Compound	Symmetry	Case	Theory	Density of states within about 0.2 eV of the Fermi level [states/eV per atom]
(100)-oriented monoclinic Ir3Zn7 surface	C2/m	film 6.7 angstroms in thickness	hybrid DFT (HSE06)	0.225